Calculated properties

r2SCAN+rVV10//rev-vdW-DF2 predicts that the surface reaction of adsorbed ZrCl4 with adsorbed H, giving adsorbed ZrCl3 and HCl, on the Al-terminated (110) face of D0₂₃-type ZrAl3 (remark: this method puts whole depositions too far uphill) has a reaction energy (each species adsorbed separately) of 2.53 eV.